Crystal; Case; Functional; Remark; Result
the aqueous reaction SiF3(N(SiH3)2) + H2O2 → SiF3(OOH) + SiH3(NHSiH3); undissociated molecules at 1 mol/L in pure water, no explicit solvent; ωB97M-V/C-PCM//B3LYP-D4; checked against only a few measurements; free energy of reaction ΔG_r (T = 25 °C) -1.8 kJ/mol
SiHCl2(a) → SiHCl(a) + Cl(a) on the Rh(111) facet; -; RPBE//rev-vdW-DF2; -; forward activation barrier from the adsorbed reactant 0.07 eV
hydroxylated (0001) surface of hexagonal La2O3 with 10.0 OH groups per nm²; reaction O-H* + Ta(NtBu)(NEt2)3 → O-Ta(NtBu)(NEt2)2* + HNEt2 (first ligand exchange), 1.20 nm² surface cell; transition-state theory on HSE06-D3(BJ)//r2SCAN+rVV10; "r2SCAN+rVV10 missed its lab check on barriers; crowded by its periodic images"; "log10(k/s⁻¹) from the adsorbed state at 100 °C 8.8; log10(k/s⁻¹) from the adsorbed state at 200 °C 9.6; log10(k/s⁻¹) from the adsorbed state at 300 °C 10.2; log10(k/s⁻¹) from the adsorbed state at 400 °C 10.5"
a-InGaZnO (In:Ga:Zn = 2:1:2); "O atom (bonded to 1 In and 3 Zn; 3.93 Å from the defect) at interstitial H (charge +1; as a hydroxyl; nearest metals Zn at 2.5 Å, Zn at 2.5 Å, Zn at 2.5 Å, In at 2.6 Å and In at 2.7 Å)"; r2SCAN; "not checked against measurements; a learned potential made the glass; the structure isn't a minimum in HSE06; without the cell's charged background, about 0.2 eV higher per unit of positive charge; with the core hole its sign may differ"; "ΔE_B(O 1s, initial state) with respect to the pristine-film O average -0.22 eV; ΔE_B(O 1s, initial state) with respect to the same site in the defect-free cell -0.12 eV"